La$_{4}$Rh$_{3}$ contact on In$_{2}$AsP(110) / r2SCAN with HSE06 band edges (remark: this method failed its lab check) / electron injection barrier 0.06 eV / hole injection barrier 0.70 eV